Calculated properties

PET-OMat-S (machine-learned potential) predicts that SnGe4S2Se3 [R3m] (+1% biaxial strain in the (10-10) plane) has a volume of 24.0 A^3/atom.

PET-OMat-S (machine-learned potential) predicts that the titanium vanadium niobium oxide TiV₂NbO₈ [C2/m] has a volume of 11.1 A^3/atom.

PBE0@PBE predicts that In₄AlBN₆ [P3m1] has a calculated minimum direct band gap of 1.734 eV.

DFT-PBEsol gives ordered Ga₀.₈₇₅Al₀.₁₂₅P₀.₇₅Sb₀.₂₅ [Pm] (ε_biax = -1% in the (001) plane) an a of 9.363 Å, a cell parameter along the b axis of 3.911 Å, a lattice constant c of 9.529 Å, a ρ of 4.500 g/cm3, a mean nearest-neighbour distance of 2.379 Å and a shortest bond length from Al to its first coordination sphere of 2.318 Å.

GW (G0W0@PBE) gives Si₂N₂O [Cmc2₁] (uniaxial strain ε = +1% along [100]) a calculated band gap Eg of 6.89 eV.

MACE-MPA-0 (machine-learned potential) gives the barium lead tin oxide Ba₂PbSn₃O₉ [P4/mmm] a Voigt–Reuss–Hill shear modulus of 80.72 GPa, a Hill Young's modulus EH of 202.1 GPa, an elastic constant C11 of 243.6 GPa, an elastic constant C12 of 82.24 GPa, an elastic constant C13 of 80.45 GPa and an elastic constant C33 of 249.1 GPa.

DFT (r2SCAN) gives the tungsten molybdenum nitride W₄Mo₃N₇ [P6̄m2] (ordering with P6̄m2 symmetry, 21% of pairs unlike) a volume of 10.2 A^3/atom.

DFT (r2SCAN) gives TiTaRu₂ intermetallic [Fm3̄m] (remark: doubtful) a density of states within about 0.2 eV of the Fermi energy of 0.751 states/eV per atom.